Computed values

We ran r2SCAN+rVV10 on the reaction [C2H5O]* + MoO2Cl2 → Cl* + [C2H5O]MoO2Cl* at a full inhibitor layer of ethanol (bound by EtOH → C2H5O* + ½ H2; 6.7 per nm²), less one molecule per cell, on bare tungsten(110) (1.48 nm² supercell) (remark: not checked against measurements; other bonds change too; the reference layer relaxed to a lower form) and found that its reaction energy (from the separated reactants to the adsorbed products) is -4.67 eV and its reaction energy (from the separated reactants to the separated products) is -0.54 eV.

When the reaction HfCp(NMe2)3 → Hf(C5H5)(NMe2)2* + NMe2* (HfCp(NMe2)3 = (cyclopentadienyl)tris(dimethylamido)hafnium) on Mo(110), with half a layer of O in threefold hollows (2×1) (1.12 nm² cell) is calculated with optB88-vdW//r2SCAN+rVV10 (remark: not checked against measurements), the reaction energy (from the separated reactants to the adsorbed products, with the surface annealed) is -2.47 eV.

We ran RPBE//r2SCAN+rVV10 on the reaction Mo(PhEt)2 → Mo(PhEt)* + PhEt* (Mo(PhEt)2 = bis(ethylbenzene)molybdenum) on bare Cu(111) (1.48 nm² cell) (remark: not checked against measurements; a structure isn't fully relaxed) and found that its reaction energy (from the separated reactants to the adsorbed products) is 1.03 eV.

We ran rev-vdW-DF2//r2SCAN+rVV10 on the reaction F* + MoOCl4 → MoOFCl4* (bound by one of its O in the place of that F) on a-SiO₂ with 4.1 F/nm² (1.45 nm² supercell) (remark: not checked against measurements; one patch of a glass that a learned potential made; the slab has a lower form) and found that its reaction energy (from the separated reactants to the adsorbed products) is 0.15 eV.